Computed values

Within HSE06, a hafnium atom occupying a zirconium lattice site in beta-ZrSi [Cmcm, orthorhombic] (1 of 12 replaced) is found to have an energy of substitution of 0.32 eV.
A bismuth atom occupying a tellurium lattice site in NbZrSe$_2$Te$_2$ [P2/m, monoclinic] (1 of 8 replaced) was studied in rVV10, where its energy of substitution equals 1.20 eV.
A cobalt atom occupying a germanium lattice site in orthorhombic CuGeO$_3$ (1 of 6 replaced) was studied in N12 (remark: not the ground state; doubtful: it includes the strain energy of another functional's geometry), where its energy of substitution equals 3.29 eV.
An indium atom occupying a zinc lattice site (site 2 of 2) in ZnHgCdTe$_3$ [P3m1, trigonal] (1 of 8 replaced) was studied in HSE06 (remark: doubtful: it includes the strain energy of another functional's geometry), where its energy of substitution equals 1.02 eV.